Computed values

formula & system & theory & remark & energy of the unreacted molecule adjacent to the bond vs. the isolated molecule and guest-free glass [eV] \\
\hline
phosphosilicate glass (P/Si molar ratio 0.125, simulated as Si$_{32}$P$_4$O$_{74}$) & reaction P-O + NH3 → P-NH2 + H-O of one molecule with one P-O bond, at one 1.55 Å bond picked as typical, with the attacked P bonded to 4 O, and the leaving O to 1 P and 1 Si at an angle of 147° to the bond & rev-vdW-DF2 on r²SCAN+rVV10 geometries & not checked against measurements; the glass is a bond-switching model & -0.25 \\